W in Im-3m, interstitial Cl, most stable site, Cl next to 4 W, Cl taken from Cl2 gas by r2SCAN+rVV10 on rescaled r2SCAN geometries (remark: not checked against measurements) => energy of solution ΔE$_{sol}$ (ZPE not included) 8.30 eV, solution energy E$_{sol}$ with r²SCAN ZPE 8.37 eV
low-k organosilicate glass (SiCOH) with a 1:3 CH3:Si ratio (Si$_{30}$C$_{10}$O$_{55}$H$_{30}$ supercell), one CH4 molecule, at one cell's lowest site, centred 3.07 Å from the nearest atom of the undisturbed glass, closest contact H to H 2.87 Å by PBE0-D3(BJ) on r2SCAN+rVV10 geometries (remark: not checked against measurements; the glass is a bond-switching model) => solution energy (relative to the free gas, negative if bound) -0.35 eV
Ga_i in amorphous AlN, charge +3, Fermi level at mid-gap, mean over cells' lowest sites by DFT (r2SCAN) (remark: not checked against measurements; a learned potential made the glass) => E$_{sol}$ vs. bulk Ga 2.38 eV, incorporation energy relative to an isolated Ga atom -0.46 eV
an extra Mo atom in amorphous silicon oxycarbide with 9% C and no H, charge 0, mean over cells' lowest sites by PBEsol on r2SCAN geometries (remark: not checked against measurements; the glass is a bond-switching model) => E$_{sol}$ vs. bulk Mo 4.51 eV, incorporation energy relative to an isolated Mo atom -2.61 eV
hexagonal pentatitanium trisilicide (Ti$_{5}$Si$_{3}$) in P6$_{3}$/mcm, hexagonal, Co-on-Ti substitution, the lowest of the inequivalent sites by PBEsol on r2SCAN geometries (remark: not checked against measurements) => solution energy of Co relative to bulk Co and bulk Ti 0.75 eV
sp²-hybridized amorphous BN, one Ne atom, at one cell's lowest site, centred 3.01 Å from the nearest atom of the undisturbed glass, closest contact Ne to B 3.07 Å by rev-vdW-DF2 on r2SCAN+rVV10 geometries (remark: not checked against measurements; the glass is a bond-switching model; bonds of the glass change; counted from a lower form of the glass) => solution energy (relative to the free gas, negative if bound) -0.13 eV
one additional In atom in an amorphous borosilicate network with four B atoms per 15 Si atoms, charge +2, Fermi level at mid-gap, mean over cells' lowest sites by PBEsol on r2SCAN geometries (remark: not checked against measurements; the glass is a bond-switching model) => E$_{sol}$ vs. bulk In 4.10 eV, incorporation energy relative to an isolated In atom 1.38 eV
tetragonal molybdenum disilicide (MoSi$_{2}$) in I4/mmm, tetragonal, Au-on-Si substitution by optB86b-vdW on r2SCAN geometries (remark: not checked against measurements; may not be converged with the cell's size) => solution energy of Au relative to bulk Au and bulk Si 2.55 eV
RhAl in Pm-3m, N trapped at a vacancy of Al, N next to 4 Al and 1 Rh, one Rh atom moved from its own site to a site of Al, including the vacancy's formation, N taken from N2 gas, removed Al referred to the pure element by DFT (r2SCAN) (remark: not checked against measurements) => energy of solution ΔE$_{sol}$ (ZPE not included) 4.87 eV, zero-point-corrected energy of solution ΔE$_{sol}$ 4.89 eV
extra Li atom in amorphous SiOₓ with x = 1.5, charge +1, Fermi level at mid-gap, mean over cells' lowest sites by DFT (r2SCAN) (remark: not checked against measurements; the glass is a bond-switching model) => E$_{sol}$ vs. bulk Li -1.00 eV, incorporation energy relative to an isolated Li atom -2.58 eV
Bi_i in amorphous W$_{2}$N, relaxed from the largest voids, mean over sites by DFT (r2SCAN) (remark: not checked against measurements; a learned potential made the glass) => E$_{sol}$ vs. bulk Bi 2.07 eV
cubic tantalum monocarbide (TaC) in Fm$\bar{3}$m, cubic, Pt-on-C substitution, rich limits set by the pure elements or spontaneous vacancies, ignoring other compounds by DFT (r2SCAN) (remark: not checked against measurements) => solution energy of Pt under Ta-rich conditions, relative to bulk Pt 3.48 eV, solution energy of Pt under C-rich conditions, relative to bulk Pt 4.12 eV
Si$_{40}$C$_{44}$H$_{60}$ model of a-SiC:H at 42 at% H, one HF molecule, at one cell's lowest site, centred 2.49 Å from the nearest atom of the undisturbed glass, closest contact H to H 1.59 Å by r2SCAN+rVV10 (remark: not checked against measurements; the glass is a bond-switching model) => solution energy (relative to the free gas, negative if bound) -0.43 eV, zero-point energy (ZPE) contribution to the energy of solution 0.05 eV
one additional K atom in an amorphous borosilicate network with four B atoms per 15 Si atoms, charge +1, Fermi level at mid-gap, mean over cells' lowest sites by DFT (r2SCAN) (remark: not checked against measurements; the glass is a bond-switching model) => E$_{sol}$ vs. bulk K -2.40 eV, incorporation energy relative to an isolated K atom -3.25 eV
cubic tungsten mononitride (WN) in Pm$\bar{3}$m, cubic, F bound to the N vacancy, F next to 4 W and 8 N, including the vacancy's formation, F taken from HF with release of H2, removed N referred to the pure element by r2SCAN+rVV10 on rescaled r2SCAN geometries (remark: not checked against measurements) => energy of solution ΔE$_{sol}$ (ZPE not included) 1.51 eV, solution energy E$_{sol}$ with r²SCAN ZPE 1.46 eV
CuAl2 in I4/mcm, Cr on Cu's site, rich limits set by the pure elements or spontaneous vacancies, ignoring other compounds by RPBE on r2SCAN geometries (remark: not checked against measurements) => solution energy of Cr under Cu-rich conditions, relative to bulk Cr 0.91 eV, solution energy of Cr under Al-rich conditions, relative to bulk Cr 0.45 eV
RuSi in Pm-3m, C trapped at a vacancy of Si, C next to 1 Si and 4 Ru, including the vacancy's formation, C taken from CH4 with release of H2, removed Si referred to the pure element by PBEsol on rescaled r2SCAN geometries (remark: not checked against measurements) => energy of solution ΔE$_{sol}$ (ZPE not included) 4.65 eV, solution energy E$_{sol}$ with r²SCAN ZPE 4.11 eV
amorphous carbon hydrogenated to 36 at.% H (model composition C$_{96}$H$_{54}$), one CO molecule, at one cell's lowest site, centred 2.9 Å from the nearest atom of the undisturbed glass, closest contact C to H 2.68 Å by rev-vdW-DF2 on r2SCAN+rVV10 geometries (remark: not checked against measurements; the glass is a bond-switching model; for the intact gas, which may also react with the glass) => solution energy (relative to the free gas, negative if bound) -0.38 eV
cubic platinum (Pt) in Fm$\bar{3}$m, cubic, one oxygen atom captured by a single vacancy, O next to 3 Pt, including the vacancy's formation, O taken from H2O with release of H2 by PBEsol on rescaled r2SCAN geometries (remark: not checked against measurements; run without spin, though r2SCAN would give the crystal moments) => energy of solution ΔE$_{sol}$ (ZPE not included) 3.96 eV, solution energy E$_{sol}$ with r²SCAN ZPE 3.75 eV
non-crystalline Al$_{3}$O$_{3}$N, one Ar atom, at one cell's lowest site, centred 2.14 Å from the nearest atom of the undisturbed glass, closest contact Ar to O 2.50 Å by r2SCAN+rVV10 (remark: not checked against measurements; a learned potential made the glass) => solution energy (relative to the free gas, negative if bound) 1.94 eV, zero-point energy (ZPE) contribution to the energy of solution 0.03 eV
cubic RuTi in Pm$\bar{3}$m, cubic, W-on-Ti substitution, rich limits set by the pure elements or spontaneous vacancies, ignoring other compounds by optB86b-vdW on r2SCAN geometries (remark: not checked against measurements) => solution energy of W under Ru-rich conditions, relative to bulk W 0.27 eV, solution energy of W under Ti-rich conditions, relative to bulk W 1.80 eV
Cu_i in amorphous Si$_{2}$N$_{2}$O, charge +1, Fermi level at mid-gap, mean over cells' lowest sites by DD-PBE0 on r2SCAN geometries (remark: not checked against measurements; a learned potential made the glass; the guest binds to a flaw of the glass in some cells) => incorporation energy relative to an isolated Cu atom -1.90 eV
an extra Ru atom in phosphosilicate glass with one P to eight Si, charge +3, Fermi level at mid-gap, mean over cells' lowest sites by HSE06 on r2SCAN geometries (remark: not checked against measurements; the glass is a bond-switching model) => incorporation energy relative to an isolated Ru atom 2.30 eV
non-crystalline silicon oxycarbide containing 9 atom % C but no H (simulation cell Si$_{42}$C$_{10}$O$_{64}$), one H2O molecule, at one cell's lowest site, centred 2.11 Å from the nearest atom of the undisturbed glass, closest contact O to Si 1.85 Å by r2SCAN+rVV10 (remark: not checked against measurements; the glass is a bond-switching model; for the intact gas, which may also react with the glass) => solution energy (relative to the free gas, negative if bound) -0.91 eV, zero-point energy (ZPE) contribution to the energy of solution 0.14 eV
non-crystalline SiO$_{2}$, one He atom, at one cell's lowest site, centred 3.05 Å from the nearest atom of the undisturbed glass, closest contact He to O 3.05 Å by r2SCAN on r2SCAN+rVV10 geometries (remark: not checked against measurements; a learned potential made the glass) => solution energy (relative to the free gas, negative if bound) -0.01 eV
Ru_i in amorphous LaAlO$_{3}$, charge +1, Fermi level at mid-gap, mean over cells' lowest sites by DD-PBE0 on r2SCAN geometries (remark: not checked against measurements; a learned potential made the glass) => incorporation energy relative to an isolated Ru atom -2.99 eV
W_i in amorphous Ta$_{50}$Si$_{20}$N$_{30}$, relaxed from the largest voids, mean over sites by DFT (r2SCAN) (remark: not checked against measurements; a learned potential made the glass; the glass settled further at some sites) => E$_{sol}$ vs. bulk W 0.93 eV
Cu_i in amorphous Na$_{2}$Si$_{2}$O$_{5}$, charge +1, Fermi level at mid-gap, mean over cells' lowest sites by PBEsol on r2SCAN geometries (remark: not checked against measurements; a learned potential made the glass) => E$_{sol}$ vs. bulk Cu 1.06 eV, incorporation energy relative to an isolated Cu atom -3.01 eV
an extra Mg atom in hydrogenated amorphous silicon carbonitride (SiCN:H) with 39% H, charge +2, Fermi level at mid-gap, mean over cells' lowest sites by DD-PBE0 on r2SCAN geometries (remark: not checked against measurements; the glass is a bond-switching model; the glass settled further in some cells) => incorporation energy relative to an isolated Mg atom -0.34 eV
cubic OsAl in Pm$\bar{3}$m, cubic, Cl interstitial, most stable site, Cl next to 2 Al and 4 Os, Cl taken from HCl with release of H2 by DFT (r2SCAN) (remark: not checked against measurements) => energy of solution ΔE$_{sol}$ (ZPE not included) 6.95 eV, zero-point-corrected energy of solution ΔE$_{sol}$ 6.97 eV
orthorhombic titanium disilicide (TiSi$_{2}$) in Fddd, orthorhombic, Nb-on-Ti substitution by optB86b-vdW on r2SCAN geometries (remark: not checked against measurements) => solution energy of Nb relative to bulk Nb and bulk Ti -0.01 eV
hydrogenated a-SiCN containing 39 atom % H (Si$_{36}$N$_{22}$C$_{28}$H$_{54}$ supercell), one CO molecule, at one cell's lowest site, centred 2.79 Å from the nearest atom of the undisturbed glass, closest contact C to H 2.69 Å by r2SCAN+rVV10 (remark: not checked against measurements; the glass is a bond-switching model; for the intact gas, which may also react with the glass) => solution energy (relative to the free gas, negative if bound) -0.28 eV, zero-point energy (ZPE) contribution to the energy of solution 0.02 eV